Task: estimate the r2SCAN meta-GGA result for Ni₂La₅Sb (I4/mcm, No. 140).
Answer: DOS at the Fermi level (SOC included) 0.90 per eV per atom

Task: estimate the r2SCAN meta-GGA result for AuSrSi₃ (I4mm, No. 107).
Answer: mean atomic volume 19.4 Å³/atom

Q: What does r2SCAN meta-GGA give for AgSnS₂O₈ (R3̄, No. 148)?
A: The abs(CQ) for S is 5.19 MHz and the maximum sulfur nuclear quadrupole resonance (NQR) frequency is 2.60 MHz.

Task: estimate the r2SCAN+rVV10 result for kaolinite Al₂Si₂O₉H₄.
Answer: electron effective mass m* 0.49 m₀

Task: estimate the r2SCAN+rVV10 result for HgGeF₃ (P1̄, No. 2).
Answer: energy offset between the first and second valence bands 2.43 eV

Q: What does r2SCAN + spin-orbit coupling give for Ni2Pt3Ag (P4/mmm)?
A: The magnetocrystalline anisotropy constant is -4.04 MJ/m³, the E_MCA is -1.1 meV per magnetic atom and the spin magnetization is 0.39 T.

Q: What does r2SCAN meta-GGA give for Ac5Ru2O12 (C2/m)?
A: The mean-field estimate of the ordering temperature is 338 K, the ΘCW is 122 K, the bandwidth of the spin-wave dispersion is 121 meV and the maximum spin-wave velocity is 19 km s⁻¹.

Q: What does r2SCAN+rVV10 give for GdSiI (P-3m1)?
A: The average Bader charge of Gd is 1.55 e, the average Bader charge of Si is -0.89 e and the average Bader charge of I is -0.67 e.

Task: estimate the r2SCAN+U result for CrIn₂BaF₈ (P1̄, No. 2).
Answer: abs(CQ) for In 443 MHz, maximum indium nuclear quadrupole resonance (NQR) frequency 73.4 MHz, Vzz at the Cr nucleus -2.07 ×10²¹ V/m², asymmetry parameter of the electric field gradient at Cr 0.51, abs(CQ) for Cr 7.50 MHz and maximum chromium nuclear quadrupole resonance (NQR) frequency 3.91 MHz

Task: estimate the r2SCAN meta-GGA result for Au₂Mg₂LaGe₂ (R3̄m, No. 166).
Answer: absorption cross section per unit volume of a small sphere in water from 400 to 700 nm 11 μm²/μm³ and absorption cross section per unit volume of a small sphere in water from 700 to 1350 nm 5.2 μm²/μm³

Task: estimate the r2SCAN meta-GGA result for AlPd₁₂Y₄ (Im3̄m, No. 229).
Answer: reflection dip wavelength λ_dip 650 nm and minimum reflectance of the dip 54 %

Task: estimate the r2SCAN meta-GGA result for Co₁₂Sc₂P₇ (P6̄, No. 174).
Answer: Drude plasma energy ħΩ_p 1.27 eV, Fermi-surface rms average of vF 1.39 ×10⁵ m/s, ρ0λ product 45.6 ×10⁻¹⁶ Ω m², smallest principal plasma frequency 1.00 eV, Drude plasma energy (maximum over directions) 1.69 eV and product of resistivity and electron mean free path along the most favourable axis 24.9 ×10⁻¹⁶ Ω m²